Simulation summary

[r²SCAN] Mn5Si3-type Y5Si3 (0001) (remark: on (0001), next to Y): r2SCAN energy of CH4 fragments coadsorbed on neighboring sites = -1.63 eV
[r²SCAN] Pt4AuZn (131) in Cmmm (remark: on (131), nearest to Pt): r2SCAN energy of CH4 fragments coadsorbed on neighboring sites = 0.34 eV
[r²SCAN] Mg2ZnTe3 in Cc, (010) surface (remark: on (010), C next to Zn, H to Te): r2SCAN energy of CH4 fragments coadsorbed on neighboring sites = 1.69 eV
[r²SCAN] Y4Pd12P in Im-3m, (111) surface (remark: on (111), next to Pd and Y): r2SCAN energy of CH4 fragments coadsorbed on neighboring sites = -0.06 eV